First-principles data

Nb3O10V [Pm, No. 6] by HSE06+D3 -> mean V NN distance 1.631 Å, mean Nb NN distance 1.719 Å